First-principles data

## the gas-phase ligand exchange Rh(EtCp)(CO)2 + AlCl3 → RhCl(CO)2 + Al(EtCp)Cl2
ωB97X-D3(BJ) results
Rh-C distance (reacting bond in the first reactant): 2.22 Å
Rh-C Mayer bond order (reacting bond in the first reactant): 1.67
Hirshfeld charge on the Rh in the first reactant: 0.21 e
Al-Cl distance (reacting bond in the second reactant): 2.07 Å
Al-Cl Mayer bond order (reacting bond in the second reactant): 1.27
Hirshfeld charge on the Al in the second reactant: 0.54 e

## transition state of the gas-phase ligand exchange Rh(EtCp)(chd) + AlH3 → RhH(chd) + AlH2(EtCp), singlet path, step 1 of 2; chd: 1,3-cyclohexadiene
ωB97X-D3(BJ) results
Rh-C distance (bond that the reaction breaks): 2.20 Å
Rh-C Mayer bond order (bond that the reaction breaks): 1.29
Al-H distance (bond that the reaction breaks): 1.60 Å
Al-H Mayer bond order (bond that the reaction breaks): 0.81
Rh-H distance (bond that the reaction forms): 2.41 Å
Rh-H Mayer bond order (bond that the reaction forms): 0.12